Computed values

Crystal & Case & Functional & Remark & Electric quadrupole coupling constant C_Q of the ²H nucleus [MHz] & Electric-field-gradient (EFG) asymmetry η \\
\hline
a-InGaZnO4 obtained at a quenching rate of 270 K ps⁻¹ & H atom (neighbours In at 1.73 Å (which has 5 O); nearest O at 2.43 and 2.68 Å) at an O vacancy holding two H (charge 0; as two H on metals; the missing O was bonded to 1 In, 1 Ga and 2 Zn; nearest metals Ga at 1.9 Å, Zn at 2.1 Å, Zn at 3.1 Å, In at 3.3 Å and In at 3.4 Å) & HSE06 on r²SCAN geometries & such values missed their lab check, which had only other elements; a learned potential made the glass; includes a lasting rearrangement of the glass & 0.062 & 0.06 \\